Computed values

When CdScPuO$_{6}$ (#163) is calculated with r2SCAN+U, the energy above the hull (EAH) is 114 meV per atom and the D$_{calc}$ is 6.84 g/cc.
We ran r²SCAN on Ta$_{4}$W$_{3}$Ir (#47) and found that its bulk modulus B is 268 GPa.